Calculated properties

When a free-standing (101)-oriented anatase TiO2 film (I41/amd, 6 cation layers thick) (2×1 cell, bare, 1 Y_Ti + 1 H_i per 39 Å² cell, dopants in the second cation layer) is calculated with r2SCAN on r2SCAN+rVV10 geometries (remark: not checked against measurements), the solution energy (taking up bixbyite Y2O3 and H2O and giving off rutile TiO2) is 0.554 eV per Y and the change in vacuum-level offset upon doping (face nearer the dopants minus far face) is -0.23 eV. We ran one-shot HSE06 on r2SCAN+rVV10 orbitals and geometries on a t-Hf0.5Zr0.5O2 (101) slab in vacuum (P42/nmc, 6 cation layers) (indexed on a 3.6 × 3.6 × 5.2 Å cell, Hf and Zr in alternate planes, bare, doped with 1 Y for Hf and 1 interstitial H per 45 Å² cell, dopants in the middle layers) (remark: not checked against measurements; the doped film is only metastable) and found that its E_sol (bixbyite Y2O3 and H2O consumed, monoclinic HfO2 released) is 0.418 eV per Y.